At the rVV10 level, orthorhombic C4H12Si (space group Pnma) shows a volume of 9.0 Å³/atom.
According to r2SCAN, orthorhombic HfRuSi (space group Pnma) has a volume of 15.7 Å³/atom.
According to r2SCAN, Ti2Pd5Cu (space group I4/mmm) has a volume of 14.6 Å³/atom.
According to PBEsol, orthorhombic Zr2TiRh3 (space group Immm) (uniaxially strained by +4.5% along [001]) has a volume of 17.0 Å³/atom.
According to PET-OMat-S (machine-learned potential), rhombohedral RuCoSi4 (space group R-3m) has a volume of 14.1 Å³/atom.
At the PET-MAD-S 1.6 (machine-learned potential) level, tetragonal YCu4Al2 (space group I4/mmm) ((001) in-plane biaxial strain of -3.6%) shows a volume of 13.9 Å³/atom.
At the HSE06+D3 level, triclinic C16H11ISe (space group P1) shows a volume of 12.1 Å³/atom.
At the SevenNet-0 (machine-learned potential) level, trigonal Ni2AuIn2 (space group P3m1) (under 8 GPa pressure) shows a volume of 16.3 Å³/atom.